DFT results

| crystal | symmetry | case | functional | remark | result |
|---|---|---|---|---|---|
| phosphorus at the Σ19 (116)[1-10] symmetric tilt boundary of body-centered cubic Mo | - | substituted for the most compressed Mo atom, one solute atom per 0.61 nm² of grain boundary | DFT (r2SCAN) | this method missed its lab check | segregation energy from substitutional solution in bulk molybdenum (negative when the solute is bound) -2.52 eV |
| Si28B6P4O75 model of BPSG with three B and two P for every 14 Si | - | one N2 molecule, at the diffusion bottleneck of one model cell, within a ring of 5 silicon, 2 boron and 7 oxygen atoms, centred 1.97 Å from the nearest atom of the undistorted glass, with a closest contact of 2.59 Å between N and B | PBE0-D3(BJ) on r2SCAN+rVV10 geometries | not checked against measurements; the glass is a bond-switching model | ETS − E_gas for permeation (TS: highest point of the easiest path through the glass, gas: free-gas reference state) 1.17 eV; diffusion barrier (highest point on the lowest-barrier path through the glass, relative to the lowest-energy site) 1.34 eV |
| TiN(100) (clean surface) | - | tricarbonyl(trimethylenemethane)ruthenium adsorbed on a full inhibitor layer of butanethiol (bound by BuSH → C4H9S* + ½ H2; 5.6 per nm²), less one molecule per cell,, surface cell area 1.78 nm² | transition-state theory on optB88-vdW//r2SCAN+rVV10 | not checked against measurements; the reference layer relaxed to a lower form; with estimated vibrations | base-10 logarithm of the rate constant for desorption of the intact molecule in s⁻¹ at 150 °C 11.7; base-10 logarithm of the rate constant for desorption of the intact molecule in s⁻¹ at 250 °C 12.8 |
| N replacing one Se atom in isolated 1L puckered SnSe | - | - | dielectric-dependent range-separated hybrid r2SCAN | the defect holds the carrier little better than the perfect sheet does; an unsure charge correction; a charge is only barely stable; such values missed their lab check | transition level ε(-1/-2) measured from the VBM 1.98 eV; transition level ε(-1/-2) measured down from the CBM 0.21 eV; (-1/-2) charge transition level relative to the vacuum level -3.11 eV |
| diamond (C) | - | oxygen–oxygen complex (O_C–O_C), ground-state configuration in each charge state | hybrid DFT (HSE06) | the spin is unsure | algebraically smallest eigenvalue of Pij, the elastic dipole tensor, in the 0 charge state (positive if the crystal expands) -8.2 eV; intermediate eigenvalue of the elastic dipole tensor in charge state 0 (positive for lattice expansion) 18.9 eV; maximum eigenvalue of the elastic dipole tensor Pij for q = 0 (positive = expansive) 41.8 eV |
| monoclinic P21/c ZrO2 with 6.25% cation-site Ga doping and 1.56% of O sites vacant for charge compensation | - | lattice-matched to the polar phase's (001) plane under -2% biaxial strain, own minimum-energy orientation, cation disorder from a single Zr30Ga2O63 SQS | r2SCAN+rVV10 | - | effective coordination number around Ga 5.3; average first-shell bond length of Ga 1.983 Å; effective coordination number around Zr 6.5; average first-shell bond length of Zr 2.119 Å; effective coordination number around O 3.3; average first-shell bond length of O 2.111 Å |
| wurtzite AlN | - | (0001) film at +1% biaxial strain | r2SCAN+rVV10 | this method missed its lab check | ε∞ (E ⊥ c) 4.22; electronic dielectric constant along [0001] 4.39 |
| monoclinic HfO2 | P21/c, no. 14 | lithium-for-hafnium substitution, charge -2, spin 1/2, about C1 symmetry, nucleus: Hf with 7 O at 2.04 to 2.26 Å, 4.76 Å from the atom with the most spin | hybrid DFT (HSE06) | this charge is never the stable one; the isotropic part lacks core polarization | ¹⁷⁷Hf isotropic hyperfine parameter a_iso 0.88 MHz; axial hyperfine constant b of hafnium-177 with A∥ = a + 2b 0.53 MHz |
| intermediate minimum along the reaction coordinate for Ga–N scission by HBr in the water-solvated GaN model cluster Ga(OH)2(H2O)-NH2 | - | 3 further explicit waters, etchant at 1 mol/L, its parts already together, a path on which the metal first binds the new group; at this point: with the bond whole and a new group other than water on the metal | B3LYP-D4/C-PCM | - | Ga(central)–N(leaving) bond length 1.993 Å; length of the new Ga-Br bond 2.369 Å; angle subtended at the central atom by the added group and the leaving group 107 ° |
| AlCl3 adsorbed on fluorinated hexagonal La2O3(0001), with 15.0 F per nm² | - | intact molecule, surface coverage 0.83 nm^-2 | rev-vdW-DF2//r2SCAN+rVV10 | not checked against measurements; one of several forms of this termination; the surface is metastable, as it has a lower form; a bond of the surface opens | E_ads (vs. ½ Al2Cl6) -1.47 eV |
| wurtzite GaN doped with 41.7% Lu on the cation sites | - | fully relaxed, single Ga28Lu20N48 SQS | r2SCAN+rVV10 | not checked against measurements | a lattice parameter 3.405 Å; c-axis length 5.282 Å |
| InGaZnO4 (amorphous, quench rate = 3 K/ps) | - | O atom (bonded to 1 In, 1 Ga and 1 Zn; to 2 In, 1 Ga and 1 Zn without the defect; 2.87 Å from the defect) at an O vacancy holding two H (charge +2; as one H on metal and a hydroxyl; the missing O was bonded to 1 In, 1 Ga and 1 Zn; nearest metals In at 2.0 Å, Ga at 2.0 Å, Zn at 2.5 Å, Zn at 2.9 Å and Ga at 2.9 Å) | DFT (r2SCAN) | such values missed their lab check; a learned potential made the glass; the sign means little, as η is near 1 | C_Q(¹⁷O) 2.97 MHz; EFG tensor asymmetry 0.92 |